Calculated properties

Q: What does VASP (HSE06 single points, Freysoldt) give for three-coordinated nitrogen in 5-nm-thick HfO2 on top of 1.5-nm-thick SiO2?
A: The binding energy is 0.000 eV, the log10 of the threshold drift in mV is 0.338, the log10 of the gate leakage in A/cm² is -5.83 and the log10 of the telegraph noise in µV is 2.58.